First-principles data

crystal  symmetry  system  functional  result
Zn4Mg4TeSe7  Pm, #6  -  r²SCAN  heat of formation -1.11 eV per atom
W4Nb (110) surface  C2/m, #12  t_film = 12.7 Å  r²SCAN  N(E) within ~0.2 eV of EF 0.607 states/eV per atom
AsS2  C2, #5  two-dimensional crystal, N = 3 layers  r2SCAN+D3(BJ)-ATM  ionization potential 5.76 eV
ZnHf5 (110) surface  P4/mmm, #123  t_film = 4.4 Å  HSE03  N(E) within ~0.2 eV of EF 1.144 states/eV per atom
Cs2PoAt6 (111) surface  Fm-3m, #225  t_film = 6.9 Å  optB88-vdW  EA 4.24 eV
La4Te7  Cmm2, #35  neutral lanthanum vacancy, 33 atoms per supercell  BEEF-vdW  N(E) within ~0.4 eV of EF 0.321 states/eV per atom
CuSr2  I4/mcm, #140  -  r²SCAN  heat of formation 0.06 eV per atom
Bi2Pd9Hf  P4/mmm, #123  neutral bismuth-on-palladium antisite defect (site 1 of 4), 24 atoms per supercell  BLYP  N(E) within ~0.4 eV of EF 0.694 states/eV per atom